Formula	Symmetry	System	Theory	Remark	Q at fixed vacancy concentration [eV]
MoN	Pnma	Be migration by the vacancy mechanism, on Mo's site, paired with a vacancy of Mo, axes b < c < a	r2SCAN	this method missed its lab check; the perfect host can distort, which makes this less sure; a structure wasn't relaxed in its final electronic state	1.90
NbB$_2$ (niobium diboride)	P6/mmm, hexagonal	vacancy-mediated silicon diffusion, occupying the Nb lattice site, associated with a missing Nb atom	RPBE on r2SCAN geometries	the same calculation in r2SCAN missed its lab check; a structure wasn't relaxed in its final electronic state; an upper bound	3.52
Ta$_2$N (tantalum heminitride)	P$\bar{3}$1m, trigonal	vacancy-mediated bismuth diffusion, occupying the Ta lattice site, associated with a missing Ta atom	PBEsol on r2SCAN geometries	the same calculation in r2SCAN missed its lab check	2.85
V2AlC	P63/mmc	Nb migration by the vacancy mechanism, on Al's site, paired with a vacancy of Al	optB86b-vdW on r2SCAN geometries	the same calculation in r2SCAN missed its lab check	1.06